DFT results

[G₀W₀@r2SCAN] TaOI2Br [C2/m, #12], start: r²SCAN, carriers: electrons: electron mass by G0W0, in the lightest direction = 5.04 mₑ, electron mass by G0W0, in the heaviest direction = 9.85 mₑ, assured density-of-states mass of the electrons by G0W0 = 5.82 mₑ, complexity factor of the electrons by G0W0 = 1.1, assured complexity factor of the electrons by G0W0 = 1.1
[G₀W₀@r2SCAN] ZrOSe [P4/nmm], start: r²SCAN, carriers: electrons: electron mass by G0W0, in the lightest direction = 0.31 mₑ, electron mass by G0W0, in the heaviest direction = 19.62 mₑ, assured density-of-states mass of the electrons by G0W0 = 0.97 mₑ, complexity factor of the electrons by G0W0 = 3, assured complexity factor of the electrons by G0W0 = 3